DFT results

At the r2SCAN meta-GGA level, Al3Ga2Ba3 [P63/mmc] (r2SCAN structure) shows a ballistic conductance per area (across the (0001) plane) of 0.230 ×10¹⁵ S/m², a ballistic conductance per area (across the (10-10) plane) of 0.229 ×10¹⁵ S/m², a ballistic conductance per area (across the (11-20) plane) of 0.230 ×10¹⁵ S/m² and a ballistic conductance per area (across the (10-11) plane) of 0.239 ×10¹⁵ S/m².
At the scalar-relativistic r2SCAN level, an isolated pair of neutral Be and Cu atoms (lowest electronic state found, head-on collision, by centre-of-mass energy) (remark: not checked against measurements) shows a distance of closest approach (at 1 eV) of 1.438 Å, a distance of closest approach (at 3 eV) of 1.326 Å, a distance of closest approach (at 10 eV) of 1.118 Å, a distance of closest approach (at 30 eV) of 0.891 Å, a distance of closest approach (at 100 eV) of 0.664 Å and a distance of closest approach (at 300 eV) of 0.4733 Å.
At the r2SCAN meta-GGA level, the Al_Hf defect in an MIM stack of orthorhombic Hf0.5Zr0.5O2 between TiN(111) electrodes with an excess of 5.6 O/nm² (7.8 Å from the electrode's outer plane at interface 1, in the orthorhombic Hf0.5Zr0.5O2, at a site bonded to 7 O, 6.3×10¹³ per cm²) (remark: one site in one model) shows a number of Bader electrons that the electrode gains from the defect of -0.36, a Bader charge of the Al atom of 2.60 e and a length of the Al atom's shortest bond, to O of 1.88 Å.
At the r2SCAN+rVV10//rev-vdW-DF2 level, the H2O* + Cl* -> HCl* + OH* step on the Ru/Si-terminated CsCl-type RuSi(110) slab (remark: the same calculation in rev-vdW-DF2 missed its lab check) shows an activation barrier from the separately adsorbed reactants of 0.70 eV.
According to a mean-field microkinetic model on optB88-vdW//rev-vdW-DF2 (worse than guessing on published processes), ruthenium deposition on Ru(0001) via successive CpRuMe(CO)2 and O2 thermal ALD half-cycles (doses: 10 Pa for 2 s then 100 Pa for 10 s, with 5 s purges) (remark: this model missed its lab check; the model has no sink for the precursor's carbon, so any that stays limits growth; no sign that the precursor is stable) has a highest temperature of the ALD window (scanned from 50 to 400 °C) of 400 °C.
At the ωB97M-V/SMD//B3LYP-D4 with no outer waters level, the aqueous conversion of [CoF2(OH)(H2O)3] (octahedral, singlet) to [CoF2(OH)(H2O)3] (octahedral, quintet) (remark: not checked against measurements; a closed shell was kept, though an open one is lower) shows a standard Gibbs energy change at 25 °C of -4.2 kJ/mol.
According to ωB97M-V//ωB97X-D3(BJ), gaseous TaOCl⁻ (anion of: chlorooxotantalum) has a ground-state spin multiplicity of 2.
According to PBE0-D3(BJ)//ωB97X-D3(BJ), the dissociation of gaseous Al(CF3)Cl2 into AlCl2 and CF3 (remark: not checked against measurements) has a bond dissociation energy at 0 K of 3.03 eV.
According to harmonic transition-state theory on optB88-vdW//rev-vdW-DF2, the reaction MoONCl* → MoOCl* + N* on Mo/N-terminated β-Mo2N(001) (remark: the same calculation in rev-vdW-DF2 missed its lab check on barriers) has a log10 of the forward rate constant in s⁻¹ (200 °C) of 0.3, a log10 of the forward rate constant in s⁻¹ (300 °C) of 2.5, a log10 of the forward rate constant in s⁻¹ (400 °C) of 4.0 and a log10 of the backward rate constant in s⁻¹ (300 °C, per site at unit coverages) of 0.6.
According to r2SCAN ΔSCF, a complex of C at the Si position and a N-site vacancy in β-Si3N4 (charge +1, on the N site with 3 Si at 1.73 Å, atom: C with 3 N at 1.38 to 1.40 Å, part of the defect) (remark: such values missed their lab check) has an initial-state part of the C 1s shift (relative to C on Si's site at charge 0) of 0.16 eV.
According to r2SCAN-D4//PBE0-D3(BJ), the gas-phase reaction W(NEt2)6 → WH(NEt2)5 + EtN=CHMe (remark: not checked against measurements) has an activation enthalpy at 298 K (one step) of 208.5 kJ/mol.
At the optB88-vdW//rev-vdW-DF2 level, SiClF3(a) → SiF3(a) + Cl(a) on the Si-terminated (110) face of Mo3Si (remark: the same calculation in rev-vdW-DF2 missed its lab check) shows an activation barrier from the adsorbed reactant of 0.38 eV and an energy of the transition state relative to the gas-phase reactant of 0.01 eV.